Simulation summary

Formula, Space group, Method, Longitudinal speed of sound in a polycrystal [km/s], Transverse speed of sound in a polycrystal [km/s], Elastic Debye temperature [K]
Co₂PtPd, P4/nmm, DFT (PBEsol), 5.314, 2.872, 408.1